Q: What does MS-B86bl give for TlK₄CuO₂S in P4/mmm?
A: The formation energy is -0.84 eV/atom.

Task: estimate the DFT-PBEsol result for Ca₂Zn₂SeS₃ in C2.
Answer: formation energy -1.31 eV/atom

Task: estimate the DFT-PBEsol result for Mg2YPd3 in P4/mmm.
Answer: formation energy -0.73 eV/atom

Q: What does hybrid DFT (HSE06) give for InAl3N2Sb2 in Cm?
A: The formation energy is -0.32 eV/atom.

Task: estimate the DFT-PBEsol result for In₅P₄Sb in I4̄m2.
Answer: formation energy -0.15 eV/atom

Task: estimate the hybrid DFT (HSE06) result for VCu₅ in Cmmm (remark: not the ground state; doubtful: the cell isn't fully relaxed).
Answer: formation energy 0.05 eV/atom

Q: What does DFT-PBEsol give for HfSiGe₂O₈ in P2/m?
A: The formation energy is -2.36 eV/atom.

Q: What does hybrid DFT (HSE06) give for In₂Au₂Ag in P3̄m1 (remark: doubtful: it includes the strain energy of another functional's geometry)?
A: The formation energy is -0.20 eV/atom.

Q: What does DFT-PBEsol give for Hg7S2Se3Te2 in R3m?
A: The formation energy is -0.16 eV/atom.

Task: estimate the hybrid DFT (HSE06) result for LaNbO4 in C2/m (remark: doubtful: it includes the strain energy of another functional's geometry).
Answer: formation energy -3.15 eV/atom

Q: What does DFT-PBEsol give for Lu₆P₃TeSe₂ in C2/m?
A: The formation energy is -1.63 eV/atom.

Task: estimate the PET-OMat-S (machine-learned potential) result for MoSiB4 in Immm.
Answer: formation energy 0.09 eV/atom

Task: estimate the DFT (LDA) result for IrNiSn₄ in R3̄m (remark: doubtful: it includes the strain energy of another functional's geometry).
Answer: formation energy -0.27 eV/atom

Task: estimate the DFT-PBEsol result for Na₂S₂O₅ in P2₁/m.
Answer: formation energy -1.58 eV/atom
In the lab, Na2S2O5 (P21/c) shows a formation enthalpy of -1460.7 kJ/mol (298 K).

Task: estimate the optB88-vdW result for La₂SbTe in R3m.
Answer: formation energy -1.43 eV/atom

Q: What does PET-OMat-S (machine-learned potential) give for CoIrGe₂ in Pmn2₁?
A: The formation energy is -0.26 eV/atom.